Relaxed structures from a DFT study of CH2CH2OH adsorbed on Ru(0001) precovered with 1.9 (MeCp) per nm²

They can include metastable forms and reference structures, such as a clean host or a free molecule. Learned potentials proposed many of the starting structures, and made any amorphous part.

A slab (C20H26ORu100), relaxed in rev-vdW-DF2 with the first 50 atoms held:
147
Lattice="13.5531 0 0 -6.7765 11.7373 0 0 0 22.5" pbc="T T F"
Ru 0 1.565 6
Ru 2.711 1.565 6
Ru 5.421 1.565 6
Ru 8.132 1.565 6
Ru 10.842 1.565 6
Ru -1.355 3.912 6
Ru 1.355 3.912 6
Ru 4.066 3.912 6
Ru 6.777 3.912 6
Ru 9.487 3.912 6
Ru -2.711 6.26 6
Ru 0 6.26 6
Ru 2.711 6.26 6
Ru 5.421 6.26 6
Ru 8.132 6.26 6
Ru -4.066 8.607 6
Ru -1.355 8.607 6
Ru 1.355 8.607 6
Ru 4.066 8.607 6
Ru 6.776 8.607 6
Ru -5.421 10.955 6
Ru -2.711 10.955 6
Ru 0 10.955 6
Ru 2.711 10.955 6
Ru 5.421 10.955 6
Ru 1.355 0.782 8.138
Ru 4.066 0.782 8.138
Ru 6.777 0.782 8.138
Ru 9.487 0.782 8.138
Ru 12.198 0.782 8.138
Ru 0 3.13 8.138
Ru 2.711 3.13 8.138
Ru 5.421 3.13 8.138
Ru 8.132 3.13 8.138
Ru 10.843 3.13 8.138
Ru -1.355 5.477 8.138
Ru 1.355 5.477 8.138
Ru 4.066 5.477 8.138
Ru 6.777 5.477 8.138
Ru 9.487 5.477 8.138
Ru -2.711 7.825 8.138
Ru 0 7.825 8.138
Ru 2.711 7.825 8.138
Ru 5.421 7.825 8.138
Ru 8.132 7.825 8.138
Ru -4.066 10.172 8.138
Ru -1.355 10.172 8.138
Ru 1.355 10.172 8.138
Ru 4.066 10.172 8.138
Ru 6.777 10.172 8.138
Ru 5.417 1.567 10.235
Ru 0 1.568 10.267
Ru 2.705 1.57 10.276
Ru 8.136 1.576 10.274
Ru 10.848 1.571 10.271
Ru -1.351 3.916 10.275
Ru 1.347 3.911 10.289
Ru 4.072 3.914 10.283
Ru 6.781 3.91 10.262
Ru 9.487 3.915 10.285
Ru -2.705 6.273 10.278
Ru 0.001 6.261 10.255
Ru 2.706 6.268 10.275
Ru 5.426 6.257 10.266
Ru 8.134 6.266 10.271
Ru -4.069 8.611 10.261
Ru -1.355 8.599 10.259
Ru 1.36 8.613 10.267
Ru 4.067 8.608 10.254
Ru 6.773 8.609 10.259
Ru -5.424 10.956 10.296
Ru -2.713 10.954 10.272
Ru 0.002 10.956 10.28
Ru 2.711 10.958 10.29
Ru 5.422 10.951 10.278
Ru 1.387 0.776 12.319
Ru 4.042 0.773 12.319
Ru 9.509 0.79 12.316
Ru 12.189 0.798 12.32
Ru 5.434 3.143 12.348
Ru 10.859 3.147 12.323
Ru -1.352 5.462 12.311
Ru 1.379 5.513 12.317
Ru 4.047 5.503 12.311
Ru 6.806 5.492 12.318
Ru 9.494 5.491 12.321
Ru 2.711 7.789 12.339
Ru 8.133 7.796 12.323
Ru -4.07 10.195 12.327
Ru -1.348 10.176 12.331
Ru 1.38 10.169 12.314
Ru 6.795 0.797 12.364
Ru 0.006 3.126 12.404
Ru 2.702 3.144 12.355
Ru -2.724 7.821 12.424
Ru 0.009 7.817 12.437
Ru 5.425 7.811 12.362
Ru 4.056 10.185 12.421
Ru 6.805 10.185 12.431
Ru 8.172 3.147 12.462
C 5.765 1.791 14.402
C 4.323 9.046 14.449
C -1.303 9.812 14.441
C 7.103 1.218 14.475
C 5.857 3.242 14.458
C 7.294 3.566 14.531
C -0.728 7.514 14.544
C 5.551 8.23 14.477
C -0.187 8.847 14.492
C -2.53 9.009 14.463
C 6.663 9.211 14.477
C 4.656 10.45 14.517
C 6.132 10.549 14.525
C 8.059 2.35 14.578
C 0.105 3.145 14.565
O 2.589 3.259 14.605
H 2.468 4.237 14.635
C -2.211 7.604 14.566
H 4.86 1.254 14.711
H 3.374 8.64 14.816
H -3.483 9.423 14.811
H -0.726 2.509 14.923
H -0.105 4.168 14.933
H 7.644 8.945 14.882
H 0.797 9.113 14.886
H 7.301 0.281 15.003
H 9.963 1.385 14.988
H 1.534 1.556 14.969
H 5.096 3.841 14.96
H 7.666 4.5 14.956
H -0.204 6.675 15.007
H -1.257 10.752 14.996
H 4.022 11.183 15.015
H 6.66 11.391 14.978
H -2.824 5.593 15.097
C 1.391 2.634 15.171
H 4.765 6.362 15.238
H 6.543 6.46 15.223
H 9.446 6.814 15.246
H 9.949 3.133 15.281
C 9.341 2.219 15.355
C -3.029 6.638 15.385
C 5.621 7.036 15.4
H 1.447 2.798 16.265
H 9.116 2.031 16.423
H -2.792 6.752 16.46
H 5.616 7.359 16.459

A slab (C20H26ORu100), relaxed in rev-vdW-DF2 with the first 50 atoms held:
147
Lattice="13.5531 0 0 -6.7765 11.7373 0 0 0 22.5" pbc="T T F"
Ru 0 1.565 6
Ru 2.711 1.565 6
Ru 5.421 1.565 6
Ru 8.132 1.565 6
Ru 10.842 1.565 6
Ru -1.355 3.912 6
Ru 1.355 3.912 6
Ru 4.066 3.912 6
Ru 6.777 3.912 6
Ru 9.487 3.912 6
Ru -2.711 6.26 6
Ru 0 6.26 6
Ru 2.711 6.26 6
Ru 5.421 6.26 6
Ru 8.132 6.26 6
Ru -4.066 8.607 6
Ru -1.355 8.607 6
Ru 1.355 8.607 6
Ru 4.066 8.607 6
Ru 6.776 8.607 6
Ru -5.421 10.955 6
Ru -2.711 10.955 6
Ru 0 10.955 6
Ru 2.711 10.955 6
Ru 5.421 10.955 6
Ru 1.355 0.782 8.138
Ru 4.066 0.782 8.138
Ru 6.777 0.782 8.138
Ru 9.487 0.782 8.138
Ru 12.198 0.782 8.138
Ru 0 3.13 8.138
Ru 2.711 3.13 8.138
Ru 5.421 3.13 8.138
Ru 8.132 3.13 8.138
Ru 10.843 3.13 8.138
Ru -1.355 5.477 8.138
Ru 1.355 5.477 8.138
Ru 4.066 5.477 8.138
Ru 6.777 5.477 8.138
Ru 9.487 5.477 8.138
Ru -2.711 7.825 8.138
Ru 0 7.825 8.138
Ru 2.711 7.825 8.138
Ru 5.421 7.825 8.138
Ru 8.132 7.825 8.138
Ru -4.066 10.172 8.138
Ru -1.355 10.172 8.138
Ru 1.355 10.172 8.138
Ru 4.066 10.172 8.138
Ru 6.777 10.172 8.138
Ru 5.417 1.567 10.236
Ru 0 1.568 10.267
Ru 2.706 1.57 10.277
Ru 8.136 1.575 10.274
Ru 10.848 1.571 10.271
Ru -1.35 3.916 10.276
Ru 1.348 3.91 10.288
Ru 4.073 3.914 10.283
Ru 6.781 3.911 10.261
Ru 9.487 3.914 10.285
Ru -2.704 6.273 10.279
Ru 0.002 6.259 10.252
Ru 2.706 6.267 10.274
Ru 5.426 6.258 10.267
Ru 8.133 6.266 10.27
Ru -4.07 8.612 10.261
Ru -1.354 8.6 10.259
Ru 1.358 8.612 10.268
Ru 4.067 8.607 10.253
Ru 6.771 8.609 10.261
Ru -5.424 10.956 10.297
Ru -2.714 10.955 10.271
Ru 0 10.955 10.282
Ru 2.71 10.958 10.289
Ru 5.421 10.951 10.277
Ru 1.388 0.776 12.319
Ru 4.044 0.773 12.319
Ru 9.51 0.79 12.315
Ru 12.191 0.798 12.32
Ru 5.436 3.142 12.347
Ru 10.86 3.147 12.324
Ru -1.349 5.461 12.312
Ru 1.381 5.512 12.317
Ru 4.048 5.503 12.312
Ru 6.807 5.492 12.318
Ru 9.495 5.489 12.321
Ru 2.71 7.789 12.34
Ru 8.131 7.796 12.321
Ru -4.07 10.197 12.329
Ru -1.344 10.174 12.337
Ru 1.38 10.168 12.313
Ru 6.796 0.795 12.366
Ru 0.007 3.126 12.405
Ru 2.703 3.144 12.356
Ru -2.727 7.82 12.411
Ru 0.01 7.816 12.441
Ru 5.425 7.811 12.367
Ru 4.056 10.185 12.414
Ru 6.806 10.187 12.433
Ru 8.174 3.146 12.461
C 5.788 1.762 14.404
C 4.334 9.02 14.443
C -2.515 9.05 14.448
C -1.254 9.793 14.447
C 7.133 1.207 14.477
C 5.862 3.216 14.457
C 7.295 3.556 14.53
C -0.79 7.471 14.54
C 5.579 8.232 14.481
C -0.184 8.775 14.505
C 6.67 9.238 14.483
C 4.635 10.433 14.511
C 6.108 10.563 14.524
C 8.075 2.351 14.577
C 0.107 3.147 14.565
O 2.591 3.261 14.605
H 2.471 4.239 14.636
C -2.267 7.628 14.551
H 4.891 1.215 14.715
H 3.392 8.594 14.804
H -3.454 9.507 14.781
H -0.725 2.512 14.924
H -0.102 4.17 14.933
H 0.803 8.989 14.922
H 7.654 8.996 14.897
H 7.346 0.27 14.998
H 9.988 1.405 14.997
H 1.536 1.558 14.97
H 5.095 3.803 14.964
H 7.654 4.496 14.953
H -0.309 6.601 14.992
H -1.171 10.729 15.003
H 3.983 11.149 15.011
H 6.616 11.419 14.972
H -2.99 5.655 15.082
C 1.393 2.635 15.171
H 4.827 6.351 15.244
H 6.603 6.479 15.225
H 9.352 6.947 15.244
H 9.958 3.155 15.277
C 9.358 2.235 15.357
C -3.134 6.71 15.374
C 5.671 7.04 15.404
H 1.448 2.801 16.265
H 9.134 2.053 16.426
H -2.883 6.806 16.448
H 5.663 7.363 16.463

A slab (C20H26ORu100), relaxed in rev-vdW-DF2 with the first 50 atoms held:
147
Lattice="13.5531 0 0 -6.7765 11.7373 0 0 0 22.5" pbc="T T F"
Ru 0 1.565 6
Ru 2.711 1.565 6
Ru 5.421 1.565 6
Ru 8.132 1.565 6
Ru 10.842 1.565 6
Ru -1.355 3.912 6
Ru 1.355 3.912 6
Ru 4.066 3.912 6
Ru 6.777 3.912 6
Ru 9.487 3.912 6
Ru -2.711 6.26 6
Ru 0 6.26 6
Ru 2.711 6.26 6
Ru 5.421 6.26 6
Ru 8.132 6.26 6
Ru -4.066 8.607 6
Ru -1.355 8.607 6
Ru 1.355 8.607 6
Ru 4.066 8.607 6
Ru 6.776 8.607 6
Ru -5.421 10.955 6
Ru -2.711 10.955 6
Ru 0 10.955 6
Ru 2.711 10.955 6
Ru 5.421 10.955 6
Ru 1.355 0.782 8.138
Ru 4.066 0.782 8.138
Ru 6.777 0.782 8.138
Ru 9.487 0.782 8.138
Ru 12.198 0.782 8.138
Ru 0 3.13 8.138
Ru 2.711 3.13 8.138
Ru 5.421 3.13 8.138
Ru 8.132 3.13 8.138
Ru 10.843 3.13 8.138
Ru -1.355 5.477 8.138
Ru 1.355 5.477 8.138
Ru 4.066 5.477 8.138
Ru 6.777 5.477 8.138
Ru 9.487 5.477 8.138
Ru -2.711 7.825 8.138
Ru 0 7.825 8.138
Ru 2.711 7.825 8.138
Ru 5.421 7.825 8.138
Ru 8.132 7.825 8.138
Ru -4.066 10.172 8.138
Ru -1.355 10.172 8.138
Ru 1.355 10.172 8.138
Ru 4.066 10.172 8.138
Ru 6.777 10.172 8.138
Ru 5.418 1.566 10.236
Ru -0.001 1.571 10.265
Ru 2.704 1.567 10.271
Ru 8.135 1.575 10.272
Ru 10.845 1.569 10.261
Ru -1.352 3.913 10.274
Ru 1.345 3.907 10.292
Ru 4.07 3.915 10.294
Ru 6.78 3.911 10.266
Ru 9.486 3.913 10.284
Ru -2.714 6.27 10.274
Ru -0.002 6.265 10.26
Ru 2.711 6.261 10.267
Ru 5.424 6.253 10.264
Ru 8.129 6.262 10.26
Ru -4.069 8.604 10.266
Ru -1.36 8.6 10.262
Ru 1.367 8.61 10.272
Ru 4.074 8.614 10.268
Ru 6.77 8.609 10.273
Ru -5.423 10.955 10.293
Ru -2.714 10.952 10.274
Ru 0.006 10.957 10.284
Ru 2.717 10.957 10.284
Ru 5.419 10.954 10.266
Ru 1.364 0.759 12.321
Ru 4.036 0.772 12.316
Ru 9.524 0.788 12.321
Ru 12.187 0.793 12.318
Ru 10.855 3.139 12.323
Ru -1.364 5.458 12.306
Ru 1.358 5.497 12.316
Ru 4.058 5.48 12.321
Ru 6.822 5.491 12.323
Ru 9.484 5.493 12.321
Ru 8.13 7.807 12.324
Ru -4.103 10.181 12.329
Ru -1.373 10.179 12.332
Ru 1.379 10.198 12.315
Ru 6.804 10.186 12.319
Ru 6.79 0.8 12.358
Ru -0.003 3.125 12.401
Ru 2.694 3.138 12.357
Ru 5.428 3.146 12.359
Ru -2.728 7.815 12.448
Ru -0.017 7.81 12.395
Ru 2.709 7.829 12.362
Ru 5.445 7.821 12.393
Ru 8.168 3.139 12.462
Ru 4.08 10.185 12.472
C 5.694 1.886 14.402
C -0.28 9.078 14.436
C -1.515 9.86 14.449
C 7.001 1.234 14.469
C 5.87 3.326 14.468
C 7.325 3.571 14.542
C 4.295 7.401 14.453
C -0.603 7.672 14.518
C 3.032 8.142 14.469
C 5.398 8.326 14.524
C -2.614 8.885 14.514
C 8.015 2.312 14.579
C 0.101 3.188 14.562
O 2.581 3.214 14.611
C -2.082 7.551 14.592
C 3.407 9.572 14.556
C 4.837 9.694 14.604
H 4.762 1.4 14.712
H 2.477 4.192 14.652
H 4.37 6.356 14.77
H 0.676 9.495 14.758
H -0.761 2.601 14.929
H -0.051 4.225 14.92
H -3.607 9.149 14.888
H 7.136 0.3 15.023
H 9.835 1.192 14.966
H 1.464 1.539 14.953
H 5.143 3.968 14.967
H 7.744 4.484 14.972
H 0.042 6.944 15.016
H 2.175 7.75 15.024
H 6.358 8.075 14.98
H 2.751 10.326 14.998
H -1.583 10.816 14.972
H 6.617 10.859 15.048
H -2.361 5.453 15.086
H 11.871 0.02 15.226
C 1.361 2.618 15.167
H 9.98 2.94 15.247
C 9.296 2.082 15.336
H 9.731 6.451 15.257
C -2.729 6.447 15.389
C 5.564 10.772 15.366
H 1.42 2.769 16.263
H 9.072 1.918 16.408
H 5.555 10.531 16.447
H -2.507 6.581 16.465

A slab (C20H26ORu100), relaxed in rev-vdW-DF2 with the first 50 atoms held:
147
Lattice="13.5531 0 0 -6.7765 11.7373 0 0 0 22.5" pbc="T T F"
Ru 0 1.565 6
Ru 2.711 1.565 6
Ru 5.421 1.565 6
Ru 8.132 1.565 6
Ru 10.842 1.565 6
Ru -1.355 3.912 6
Ru 1.355 3.912 6
Ru 4.066 3.912 6
Ru 6.777 3.912 6
Ru 9.487 3.912 6
Ru -2.711 6.26 6
Ru 0 6.26 6
Ru 2.711 6.26 6
Ru 5.421 6.26 6
Ru 8.132 6.26 6
Ru -4.066 8.607 6
Ru -1.355 8.607 6
Ru 1.355 8.607 6
Ru 4.066 8.607 6
Ru 6.776 8.607 6
Ru -5.421 10.955 6
Ru -2.711 10.955 6
Ru 0 10.955 6
Ru 2.711 10.955 6
Ru 5.421 10.955 6
Ru 1.355 0.782 8.138
Ru 4.066 0.782 8.138
Ru 6.777 0.782 8.138
Ru 9.487 0.782 8.138
Ru 12.198 0.782 8.138
Ru 0 3.13 8.138
Ru 2.711 3.13 8.138
Ru 5.421 3.13 8.138
Ru 8.132 3.13 8.138
Ru 10.843 3.13 8.138
Ru -1.355 5.477 8.138
Ru 1.355 5.477 8.138
Ru 4.066 5.477 8.138
Ru 6.777 5.477 8.138
Ru 9.487 5.477 8.138
Ru -2.711 7.825 8.138
Ru 0 7.825 8.138
Ru 2.711 7.825 8.138
Ru 5.421 7.825 8.138
Ru 8.132 7.825 8.138
Ru -4.066 10.172 8.138
Ru -1.355 10.172 8.138
Ru 1.355 10.172 8.138
Ru 4.066 10.172 8.138
Ru 6.777 10.172 8.138
Ru 5.418 1.566 10.236
Ru -0.001 1.57 10.265
Ru 2.705 1.567 10.271
Ru 8.135 1.575 10.272
Ru 10.845 1.569 10.261
Ru -1.352 3.913 10.274
Ru 1.345 3.907 10.292
Ru 4.07 3.915 10.294
Ru 6.78 3.911 10.266
Ru 9.486 3.913 10.284
Ru -2.714 6.27 10.274
Ru -0.003 6.265 10.261
Ru 2.711 6.261 10.267
Ru 5.424 6.253 10.265
Ru 8.129 6.262 10.261
Ru -4.069 8.604 10.266
Ru -1.36 8.601 10.262
Ru 1.367 8.61 10.272
Ru 4.074 8.614 10.268
Ru 6.77 8.609 10.272
Ru -5.423 10.955 10.293
Ru -2.713 10.951 10.275
Ru 0.006 10.957 10.284
Ru 2.718 10.957 10.283
Ru 5.42 10.954 10.266
Ru 1.364 0.759 12.321
Ru 4.036 0.772 12.315
Ru 9.523 0.788 12.32
Ru 12.186 0.794 12.318
Ru 10.855 3.139 12.323
Ru -1.365 5.458 12.306
Ru 1.359 5.497 12.316
Ru 4.058 5.481 12.32
Ru 6.821 5.491 12.323
Ru 9.483 5.493 12.322
Ru 8.131 7.807 12.324
Ru -4.103 10.182 12.328
Ru -1.373 10.178 12.335
Ru 1.379 10.2 12.315
Ru 6.804 10.186 12.319
Ru 6.789 0.801 12.357
Ru -0.002 3.126 12.401
Ru 2.695 3.138 12.356
Ru 5.427 3.147 12.36
Ru -0.016 7.807 12.388
Ru 2.709 7.83 12.363
Ru 5.445 7.821 12.395
Ru 8.167 3.14 12.462
Ru -2.727 7.815 12.451
Ru 4.08 10.187 12.47
C 5.684 1.903 14.404
C -0.29 9.115 14.43
C 6.986 1.24 14.469
C 5.872 3.34 14.469
C 7.328 3.574 14.543
C 4.303 7.41 14.455
C -0.579 7.699 14.511
C 3.038 8.149 14.469
C 5.404 8.336 14.525
C -2.618 8.866 14.523
C -1.541 9.866 14.453
C 8.008 2.31 14.579
C 0.106 3.201 14.561
O 2.586 3.216 14.61
H 2.487 4.195 14.65
C -2.054 7.546 14.594
C 3.411 9.579 14.555
C 4.841 9.704 14.604
H 4.748 1.424 14.714
H 0.661 9.552 14.743
H 4.379 6.366 14.775
H -0.758 2.622 14.932
H -0.038 4.241 14.914
H -3.614 9.107 14.903
H 7.112 0.306 15.026
H 9.822 1.178 14.959
H 1.462 1.547 14.958
H 5.149 3.99 14.966
H 7.754 4.483 14.973
H 0.083 6.99 15.015
H 2.182 7.758 15.026
H 6.366 8.089 14.98
H 2.754 10.332 14.997
H -1.628 10.824 14.97
H -2.282 5.438 15.074
H 6.62 10.87 15.051
H 11.873 0.032 15.222
C 1.363 2.627 15.168
H 9.977 2.924 15.247
C 9.288 2.07 15.333
H 9.788 6.401 15.258
C -2.672 6.422 15.385
C 5.566 10.784 15.365
H 1.422 2.781 16.264
H 9.064 1.902 16.405
H 5.553 10.546 16.447
H -2.446 6.553 16.461
